When cadmium incorporated on the gold sublattice (Cd_Au) in AgAu (R-3m) (25% Cd doping) is calculated with PBEsol, the density of electronic states g(E) within roughly 0.4 eV on either side of the Fermi level is 0.296 states/eV per atom.
We ran PET-OMat-S+D3(BJ) (machine-learned potential) on YSc3InN5 (I4mm) and found that its shear modulus (VRH average) is 128.5 GPa, its VRH Young's modulus is 312.6 GPa, its c11 is 362.4 GPa, its c12 is 80.10 GPa, its c13 is 106.0 GPa and its c33 is 344.0 GPa.
When neutral gold on the platinum site (Au_Pt) (11-fold site) in AlAuP2Pt10 (Pmmm) (28 atoms per supercell, pure elements as reference) is calculated with PET-MAD-S 1.6 (machine-learned potential), the ΔE_f is 0.84 eV.
When a slab cut parallel to the (110) plane of tungsten (W) (≈11-Å-thick layer) is calculated with WC, the computed band gap is 0.00 eV.
We ran PBE on phenacite-type germanium nitride (0001) (4.7 Å slab) and found that its electron affinity is 5.77 eV.
When ordered Sn0.5Ge0.5Se0.5Te0.5 (010) (R3m) (8.4 Å slab) is calculated with PW91, the electron affinity is 4.13 eV.
We ran PBE on Sn6Ge3Pb2Si (C2) and found that its volumetric mass density is 5.785 g/cm3, its mean nearest-neighbour (NN) spacing is 2.716 Å, its lattice parameter a is 14.33 Å, its b lattice parameter is 6.403 Å, its c-axis length is 9.061 Å and its conventional unit cell angle β is 108.6 degrees.
Measurements on Pd (fcc, Fm-3m) find a mean surface energy of 2.1 J/m². We ran EAM (force field) on dhcp palladium (10-10) (P6_3/mmc) (9.5 Å slab) and found that its surface formation energy is 1.28 J/m².
We ran PBE on the (001) surface of karrooite (magnesium dititanate) (5.1 Å slab) and found that its ionization energy is 6.01 eV.
We ran RPBE on neutral tin on the germanium site (Sn_Ge) (site 1 of 3) in ordered Sn0.5Ge0.5 (P3m1) (24-atom supercell, Ge-rich conditions) (remark: doubtful: it includes the strain energy of another functional's geometry) and found that its ΔE_f is 0.25 eV.
When ordered Hf0.5Zr0.5O2 (Pc) is calculated with SCAN (remark: doubtful: it includes the strain energy of another functional's geometry), the ΔH_f is -3.87 eV per atom.
We ran PBE on the (100) surface of sodium bismuth sulfide (NaBiS2) (Fdd2) (10.2 Å slab) and found that its ionization energy is 4.91 eV.
We ran PBE on the (100) surface of barium carbonate (BaCO3) (C2/m) (6.7 Å slab) and found that its ionization energy is 5.34 eV.
We ran PBE on In4Ni (110) (Ccce) (11.1 Å slab) and found that its surface formation energy is 0.57 J/m².
Experiment gives bulk InAs0.4Sb0.6 (alloy, F-43m) an optical gap of 0.1 eV (298 K, approximate composition of gap minimum; may be raised by Moss-Burstein shift, optical absorption). We ran HSE06 on the (11-20) surface of In5As2Sb3 (R3m) (9.0 Å film) and found that its computed lowest direct band-gap energy E_dir is 1.325 eV.
We ran PBE on arsenic incorporated on the germanium sublattice (As_Ge) in CGeSi2 (R3m) (1 of 7 replaced) and found that its lattice parameter a is 3.451 Å, its c-axis length is 17.87 Å, its avg. dopant–NN distance (4 neighbors) is 2.344 Å and its volume change per atom is 0.580 %.